Ir₁₉Al₁₆Si₂₆ (space group C2), neutral missing iridium atom (VIr)
functional: DFT-r2SCAN
change of the net moment by a vacancy: 0.00 μB

UZr3C4 (space group Cmmm), (021) surface
functional: DFT-r2SCAN
remark: on (021), N next to U, H to C and U
barrier to splitting adsorbed NH3 in r2SCAN: 0.65 eV
transition-state energy for splitting NH3 in r2SCAN: -0.16 eV

BiSc₃S₆ (201̄) (space group P2₁/m)
functional: DFT-r2SCAN
surface energy: 0.46 J/m2

Ca5Cu2Ga2As4S2 (space group R3m)
functional: r2SCAN+rVV10
formation energy: -1.29 eV/atom

Sr₂BeO₃ (space group Cmce)
functional: r2SCAN+rVV10
formation energy: -3.03 eV/atom

RbSr2GdSn12O16 (space group P3)
functional: r2SCANh
remark: the magnetic order is undecided
net magnetic moment: 0.22 μB/atom

Sr3GeI2 (space group C2/m), (021) surface
functional: DFT-r2SCAN
surface energy: 0.38 J/m2

zinc aluminate spinel
functional: HSEsol
theoretical band gap: 6.06 eV